Simulation summary

compound & space group & method & electric field gradient V$_{zz}$ at Ta [×10²¹ V/m²] & EFG asymmetry parameter η at the Ta site & Ta NQCC (absolute value) [MHz] & highest ν$_{NQR}$(Ta) [MHz] & electric field gradient V$_{zz}$ at Nb [×10²¹ V/m²] & EFG asymmetry parameter η at the Nb site \\
\hline
TaNb$_{2}$Ru & P4/mmm & r2SCAN & -15.2 & 0.00 & 1167 & 250 & 1.03 & 0.81 \\